DFT results

[DFT-r2SCAN] CoRuSi2 (space group P2_1): DOS within ~0.2 eV of E_F = 0.072 states/eV per atom, spin polarization ratio near the Fermi energy = 41.31 %, maximum spin magnetic moment on a single atom = 0.996 μ_B
[DFT-PBE] Al2Ga3InSb6 (space group P3m1), neutral missing Ga atom (site 2 of 3), supercell of 36 atoms (remark: doubtful: the moment doesn't fit the electron count, so bands are partly filled on this k-mesh): calculated energy gap between occupied and unoccupied states = 0.000 eV